pristine InP(110), Cl atom (bonded to In of the surface) of reacted HCl (split into Cl (on In) and H (on P)), coverage 0.68 per nm² | HSE06 ΔSCF on r2SCAN+rVV10 geometries (remark: not checked against measurements; other products may be lower) | Cl 2p3/2 BE shift (reference: Cl attached to H in HCl vapor) -5.07 eV
MoF on the Si-terminated tetragonal MoSi2(112) surface at an initial F coverage of 12.1 atoms/nm², 1.24 nm² cell | rev-vdW-DF2 (remark: the surface itself rearranges; may include a further rebuilding of the surface) | shortest Mo-Si distance (adsorbate Mo, surface Si) 2.44 Å | shortest bond from adsorbate Mo to surface Mo 3.13 Å | Mo–F bond length in the adsorbate 1.86 Å
isolated Be⁰–Hf⁰ atom pair, lowest electronic state found, relative to the separate atoms | scalar-relativistic LDA (remark: not checked against measurements) | energy relative to the separated atoms at R = 0.45 Å 630.2 eV | energy relative to the separated atoms at R = 0.5 Å 458.5 eV | energy relative to the separated atoms at R = 0.6 Å 257.5 eV
a-In–Ga–Zn–O with cation ratio In:Ga:Zn = 4:1:1, O atom (bonded to 4 In; 3.94 Å from the defect) at interstitial H (charge -1; as H on metal; nearest metals In at 1.8 Å, In at 1.9 Å, Zn at 3.1 Å, In at 3.3 Å and Ga at 3.3 Å) | LAK on r2SCAN geometries (remark: such values missed their lab check; a learned potential made the glass; usually not the lowest form at this charge) | ¹⁷O NMR quadrupolar coupling parameter C_Q -1.76 MHz
a free-standing (0001) film of 10 cation layers cut from α (corundum, R-3c) Ga2O3, indexed on a 5.0 × 5.0 × 13.4 Å cell, bare | one-shot HSE06 on r2SCAN+rVV10 orbitals and geometries (remark: not checked against measurements; the k-mesh can miss a band edge) | electron affinity from the bulk CBM, averaged over both surfaces 3.39 eV
isolated Al⁰–Ga⁰ atom pair, lowest electronic state found, head-on collision, by centre-of-mass energy | scalar-relativistic r2SCAN (remark: not checked against measurements) | r_min(E = 1 eV) 1.819 Å | r_min(E = 3 eV) 1.692 Å | r_min(E = 10 eV) 1.458 Å | r_min(E = 30 eV) 1.182 Å | r_min(E = 100 eV) 0.897 Å | r_min(E = 300 eV) 0.684 Å
a-In–Ga–Zn–O with cation ratio In:Ga:Zn = 3:1:2, O atom (bonded to 2 In and 2 Ga; 2.99 Å from the defect) at interstitial H (charge -1; as H on metal; nearest metals Zn at 1.6 Å, In at 2.1 Å, Zn at 2.6 Å, Zn at 2.7 Å and Zn at 3.1 Å) | r2SCAN (remark: not checked against measurements; a learned potential made the glass; usually not the lowest form at this charge; without the cell's charged background, about 0.2 eV higher per unit of positive charge; with the core hole its sign may differ) | ΔEB(O 1s, initial state) with respect to the pristine-film O average 0.10 eV | initial-state ΔBE(O 1s) vs. the same atom without the defect -0.08 eV
hydroxyl-covered monoclinic ZrO2(-111) with a bridging OH density of 4.5 × 10¹⁴ cm⁻², surface Zr atom (bonded to 6 O, and to N of the adsorbate; 1.8 Å below the adsorbate-free surface's top heavy atom; one of 2 alike) beside reacted benzotriazole (split into C6H4N3 (on Zr) and H (on O)), coverage 0.75 per nm² | PBEsol ΔSCF on r2SCAN+rVV10 geometries (remark: its lab check passed, but had no case like this; its calibration, in a metal, may not carry over; other products may be lower; less sure for a transition metal in a compound) | Zr 3d5/2 BE (vs. E_vac of the adsorbate-free surface, one-point calibration to experiment) 185.80 eV
lanthanum aluminum germanide (LaAlGe) (I41md), r2SCAN structure | PBEsol | ρλ along the a axis at constant λ 85.2 ×10⁻¹⁶ Ω m² | resistivity–mean free path product for transport along c, constant-λ approximation 114 ×10⁻¹⁶ Ω m² | resistivity-mean free path product ρλ in the constant-λ approximation (from the orientationally averaged conductivity) 93.1 ×10⁻¹⁶ Ω m²
Hg2AsF6 (C2/m), r2SCAN structure, axes a < c < b | r2SCAN + Boltzmann transport with a constant mean free path (remark: this method missed its lab check; without dispersion, so weakly bound layers or chains may lie too far apart; so anisotropic that a polycrystal's value can lie far from the mean; numerically unsure, as it hardly conducts in one direction) | single-band carrier concentration at 295 K from the absolute value of the mean RH 0.244 ×10²² cm⁻³
the reaction CH3N* → CH3* + N* on Al/Ni-terminated NiAl(110) | harmonic transition-state theory on RPBE//rev-vdW-DF2 | log₁₀ of the forward rate constant kf (s⁻¹) at 200 °C -7.1 | log₁₀ of the forward rate constant kf (s⁻¹) at 300 °C -3.5 | log₁₀ of the forward rate constant kf (s⁻¹) at 400 °C -0.9 | log10 of the reverse rate coefficient in s⁻¹ per surface site at 300 °C, for unit coverages of the reacting species 3.0
gas-phase dissociative electron attachment e⁻ + SiF2(OMe) → SiF(OMe) + F⁻ | CCSD(T)//ωB97X-D3(BJ) (remark: not checked against measurements) | thermodynamic energy threshold E_thr at 0 K 1.14 eV